First-principles data

Pd2PtCu2 (Pm)
functional: PBEsol
volume: 13.5 Å³/atom

V12GeAs3 (Fm-3)
functional: PET-OMat-S (machine-learned potential)
formation energy: -0.41 eV/atom

Hf2Ir5Pt (Pbam), neutral Ir vacancy (site 3 of 3), 32-atom cell, from the pure elements
functional: PBEsol
formation energy: 3.03 eV

Pd3AuTe8 (C2/m), neutral Au-on-Pd antisite (Au(Pd)) (site 2 of 2), supercell of 36 atoms
functional: r2SCAN
density of states within about 0.4 eV of the Fermi level: 0.485 states/eV per atom

Y5HfP6(0 1 0) surface (C2/m), 5.9 Å thick
functional: r2SCAN
surface energy: 1.64 J/m2

LaZnPS(11-20) surface (R-3m), 4.3 Å thick
functional: HISS
ionization potential: 5.27 eV

Pb2Sn2HgS5 (Cm), Br substituting for S (site 5 of 5), 1 in 15
functional: PBEsol
remark: doubtful
substitution energy: 0.03 eV

Hf4NbC2N3(0 1 0) surface (Cm), 4.5 Å thick
functional: PBEsol
work function: 2.63 eV

InGa2P3 (C2), (100) surface, 17.7 Å film
functional: HLE17
electron affinity: 4.68 eV

LuAgTe2 (P-3m1), As substituting for Te, 1 in 18
functional: HSE06
theoretical widest gap near the Fermi level: 1.310 eV
theoretical gap between filled and empty levels: 0.000 eV

Ge3Sb2Se3Te3 (Cm), In substituting for Ge (site 2 of 3), 1 in 9
functional: OFR2
density of states within about 0.4 eV of the Fermi level: 0.318 states/eV per atom

FeIn2Se4 (iron indium selenide) (I-42m), (1 0 1) surface plane, 15.4 Å thick
functional: r2SCAN
magnetic moment: 0.57 μB/atom